Simulation summary

1. Cd3Zn2SSe4 in R3m: r²SCAN+D4 E_form -0.78 eV per atom
2. CoCuInBi in Pmc21, orthorhombic: BEEF-vdW (remark: doubtful: it includes the strain energy of another functional's geometry) E_form 0.25 eV per atom
3. Hf4N in Cmmm, orthorhombic: RPA@r²SCAN E_form -0.73 eV per atom
4. V2Al2B in Amm2, orthorhombic: TM (remark: doubtful: it includes the strain energy of another functional's geometry) E_form -0.09 eV per atom
5. beta-aluminum titanate in Cmcm, orthorhombic: LAK (remark: doubtful: it includes the strain energy of another functional's geometry) E_form -3.34 eV per atom [observed: formation enthalpy -2625.5 kJ/mol (298 K)]
6. ordered ZrSb0.5P0.5 in P63/mmc, hexagonal: vdW-DF-cx (remark: doubtful: it includes the strain energy of another functional's geometry) E_form -1.22 eV per atom
7. WRu5 in P-62m, hexagonal: HSE06 (remark: doubtful: it includes the strain energy of another functional's geometry) E_form -0.05 eV per atom
8. VMoC in P3m1, trigonal: MACE-MPA-0 (machine-learned potential) E_form -0.31 eV per atom